{"formula": "ordered ZnS0.5Te0.5", "sg": "P3m1, trigonal", "case": "(11-20)-plane biaxial strain: -2.4%", "xc": "HISS", "calculated VBM–CBM gap [eV]": 1.54, "measured": "unstrained ZnS0.5Te0.5 (alloy): band gap 2.36 eV"}
{"formula": "InGaZnO4", "sg": "R3m", "case": "-3% biaxial strain in the (0001) plane", "xc": "vdW-DF3-opt2", "ΔE vs. the undeformed cell [meV atom⁻¹]": 21.08, "mean in-plane stress (negative in compression) [GPa]": -9.470}
{"formula": "RbKInF5", "sg": "Pmmm, orthorhombic", "xc": "HSE06", "calculated VBM–CBM gap [eV]": 6.83}
{"formula": "SrPbBrCl3", "sg": "Pmm2", "xc": "PBEsol", "remark": "doubtful", "mean electronic dielectric constant ε∞": 4.037, "directionally averaged long-wavelength refractive index": 2.009}
{"formula": "Ti3VC2P2", "sg": "P3m1, trigonal", "xc": "r2SCAN", "mean atomic volume [Å³ per atom]": 12.2}
{"formula": "RuGe2", "sg": "I4/mcm, tetragonal", "xc": "r2SCAN", "ΔEf [eV/atom]": -0.08}
{"formula": "AgCNS", "sg": "C2/c, monoclinic", "xc": "r2SCAN", "remark": "doubtful: it relaxed to a cell whose proportions differ from the given one's by over 8%", "ΔEf [eV/atom]": 0.17, "measured": "formation enthalpy 21 kcal/mol"}
{"formula": "CuHg2AlS4", "sg": "I-4, tetragonal", "xc": "PET-MAD-S 1.6 (machine-learned potential)", "mean atomic volume [Å³ per atom]": 21.9}
{"formula": "Cu4SiP", "sg": "R-3m, rhombohedral", "xc": "PET-OMat-S (machine-learned potential)", "arithmetic mean of the Voigt and Reuss shear moduli [GPa]": 41.19, "modulus of elasticity (Hill average) [GPa]": 110.3, "C11 [GPa]": 167.2, "C12 [GPa]": 88.56, "C13 [GPa]": 84.87, "C33 [GPa]": 179.4}
{"formula": "KCdSbCl6", "sg": "P312, trigonal", "xc": "SevenNet-0+D3(BJ) (machine-learned potential)", "mean atomic volume [Å³ per atom]": 30.1}
{"formula": "ordered MoS0.5SeTe0.5", "sg": "Pm, monoclinic", "case": "(001)-plane biaxial strain: +1%", "xc": "r2SCAN+D3(BJ)", "calculated VBM–CBM gap [eV]": 0.81}
{"formula": "TlBiF4", "sg": "R-3m, rhombohedral", "xc": "SevenNet-l3i5 (machine-learned potential)", "remark": "without LO-TO splitting", "highest Γ-point phonon frequency [1/cm]": 391}
{"formula": "LiFeZr2O6", "sg": "R3, rhombohedral", "xc": "HSE06", "calculated VBM–CBM gap [eV]": 3.85}
{"formula": "Pb2Sn2Se2TeS", "sg": "Cm", "case": "-0.8% uniaxial strain along [010]", "xc": "HSE06", "lowest ω_opt(Γ) (< 0 if imaginary) [1/cm]": 31.19}
{"formula": "NbV3Au2", "sg": "P-1, triclinic", "xc": "r2SCAN", "ρ [g/cm3]": 11.45, "mean distance to the closest neighbouring atom [Å]": 2.589, "a [Å]": 5.004, "cell parameter along the b axis [Å]": 6.501, "c lattice constant [Å]": 6.838, "V–neighbour distance averaged over the 10 closest atoms [Å]": 2.704}
{"formula": "YCu4Al", "sg": "F-43m", "xc": "LDA", "calculated VBM–CBM gap [eV]": 0.00}